Calculations on the band of the rock of CH3 bonded to Si (the highest in wavenumber of 4 such; one mode per cell) at the reacting site after the step O-H* + SiMe3Cl → O-SiMe2Cl* + CH4 on hydroxylated α-cristobalite SiO₂(101) (single silanols, 4.9 OH/nm²) (in-plane cell area of 1.6 nm²) with rev-vdW-DF2 (remark: not checked against measurements; the product may have lower forms) yield an out-of-plane IR intensity per cell of 1.0 km/mol.